Computed values

VMoTe4 in P-6m2 by r2SCAN+rVV10 => elastic constant (C11) 112 GPa, elastic constant (C12) 35.2 GPa, elastic constant (C13) 10.6 GPa, elastic constant (C33) 41.5 GPa, elastic constant (C44) 14.8 GPa